Computed values

[PET-OMAD-S (machine-learned potential)] orthorhombic Ag-Pd-Pb compound AgPdPb8 in C222 (remark: doubtful: the cell and its end members may not have kept one structure): ΔH_mix relative to PdPb4 (Ccce) and AgPb4 (Ccce) = -2.107 meV per atom